Within r2SCAN, CaY2Se3 (P-3m1) is found to have a plasma frequency of 3.10 eV, a rms Fermi velocity of 5.19 ×10⁵ m/s, a resistivity times mean free path of 30.2 ×10⁻¹⁶ Ω m², a lowest plasma frequency of 1.33 eV, a highest plasma frequency of 3.68 eV and a resistivity times mean free path along best axis of 21.9 ×10⁻¹⁶ Ω m². cubic TiMnNiGa (F-43m, no. 216) was studied in r2SCAN, where its plasma frequency equals 1.96 eV, its rms Fermi velocity equals 1.39 ×10⁵ m/s and its resistivity times mean free path equals 19.7 ×10⁻¹⁶ Ω m². tetragonal ordered Hf0.5Zr1.5Ni (P4mm, no. 99) was studied in r2SCAN, where its plasma frequency equals 3.65 eV, its rms Fermi velocity equals 3.57 ×10⁵ m/s, its resistivity times mean free path equals 14.8 ×10⁻¹⁶ Ω m², its lowest plasma frequency equals 3.60 eV, its highest plasma frequency equals 3.74 eV and its resistivity times mean free path along best axis equals 14.2 ×10⁻¹⁶ Ω m². Within r2SCAN, orthorhombic TiCuGa (Immm, no. 71) is found to have a plasma frequency of 3.15 eV, a rms Fermi velocity of 3.12 ×10⁵ m/s, a resistivity times mean free path of 16.7 ×10⁻¹⁶ Ω m², a lowest plasma frequency of 2.08 eV, a highest plasma frequency of 4.42 eV and a resistivity times mean free path along best axis of 9.25 ×10⁻¹⁶ Ω m². Within r2SCAN, rhombohedral Li3Al2 (R-3m, no. 166) is found to have a plasma frequency of 5.35 eV, a rms Fermi velocity of 9.78 ×10⁵ m/s, a resistivity times mean free path of 16.9 ×10⁻¹⁶ Ω m², a lowest plasma frequency of 5.14 eV, a highest plasma frequency of 5.45 eV and a resistivity times mean free path along best axis of 16.1 ×10⁻¹⁶ Ω m². rhombohedral Cu8In3Sn (R3m, no. 160) was studied in r2SCAN, where its plasma frequency equals 5.59 eV, its rms Fermi velocity equals 9.59 ×10⁵ m/s and its resistivity times mean free path equals 16.2 ×10⁻¹⁶ Ω m². Within r2SCAN, rhombohedral Ca3Ir7B2 (R-3m, no. 166) is found to have a plasma frequency of 2.37 eV, a rms Fermi velocity of 2.43 ×10⁵ m/s, a resistivity times mean free path of 23.9 ×10⁻¹⁶ Ω m², a lowest plasma frequency of 2.22 eV, a highest plasma frequency of 2.45 eV and a resistivity times mean free path along best axis of 23.1 ×10⁻¹⁶ Ω m². Within r2SCAN, orthorhombic IrIn4S (Imma, no. 74) is found to have a plasma frequency of 3.35 eV, a rms Fermi velocity of 5.85 ×10⁵ m/s, a resistivity times mean free path of 27.1 ×10⁻¹⁶ Ω m², a lowest plasma frequency of 3.31 eV, a highest plasma frequency of 3.41 eV and a resistivity times mean free path along best axis of 25.6 ×10⁻¹⁶ Ω m². cubic La5Rh3Ga2 (I2_13, no. 199) was studied in r2SCAN, where its plasma frequency equals 1.80 eV, its rms Fermi velocity equals 1.62 ×10⁵ m/s, its resistivity times mean free path equals 28.0 ×10⁻¹⁶ Ω m² and its spin polarisation of current equals 3 %. Within r2SCAN+rVV10, Sr4BiP2 (I-42d) is found to have a plasma frequency of 1.69 eV, a rms Fermi velocity of 1.91 ×10⁵ m/s, a resistivity times mean free path of 38.3 ×10⁻¹⁶ Ω m², a lowest plasma frequency of 1.62 eV, a highest plasma frequency of 1.73 eV and a resistivity times mean free path along best axis of 37.1 ×10⁻¹⁶ Ω m². Within r2SCAN, tetragonal Hf4Ru3Rh (I4/mmm, no. 139) is found to have a plasma frequency of 4.06 eV, a rms Fermi velocity of 4.88 ×10⁵ m/s, a resistivity times mean free path of 15.7 ×10⁻¹⁶ Ω m², a lowest plasma frequency of 3.61 eV, a highest plasma frequency of 4.27 eV and a resistivity times mean free path along best axis of 13.9 ×10⁻¹⁶ Ω m². trigonal Ba3InHf2O9 (P-3m1, no. 164) was studied in r2SCAN, where its plasma frequency equals 1.45 eV, its rms Fermi velocity equals 1.54 ×10⁵ m/s, its resistivity times mean free path equals 38.4 ×10⁻¹⁶ Ω m², its lowest plasma frequency equals 1.33 eV, its highest plasma frequency equals 1.50 eV and its resistivity times mean free path along best axis equals 36.3 ×10⁻¹⁶ Ω m². Within r2SCAN, cubic LaMg16Al12 (I-43m, no. 217) is found to have a plasma frequency of 3.86 eV, a rms Fermi velocity of 5.76 ×10⁵ m/s and a resistivity times mean free path of 21.1 ×10⁻¹⁶ Ω m². Within r2SCAN, Fe3C-type Pt3Si is found to have a plasma frequency of 2.83 eV, a rms Fermi velocity of 4.45 ×10⁵ m/s, a resistivity times mean free path of 29.3 ×10⁻¹⁶ Ω m², a lowest plasma frequency of 2.50 eV, a highest plasma frequency of 3.12 eV and a resistivity times mean free path along best axis of 24.5 ×10⁻¹⁶ Ω m². monoclinic SrMgIn11 (C2/m, no. 12) was studied in r2SCAN, where its plasma frequency equals 5.34 eV, its rms Fermi velocity equals 8.40 ×10⁵ m/s, its resistivity times mean free path equals 15.4 ×10⁻¹⁶ Ω m², its lowest plasma frequency equals 5.17 eV, its highest plasma frequency equals 5.56 eV and its resistivity times mean free path along best axis equals 14.5 ×10⁻¹⁶ Ω m². Within r2SCAN, Rh5Sn (C2/m) is found to have a plasma frequency of 4.10 eV, a rms Fermi velocity of 2.74 ×10⁵ m/s, a resistivity times mean free path of 8.94 ×10⁻¹⁶ Ω m², a lowest plasma frequency of 3.35 eV, a highest plasma frequency of 4.61 eV and a resistivity times mean free path along best axis of 7.82 ×10⁻¹⁶ Ω m².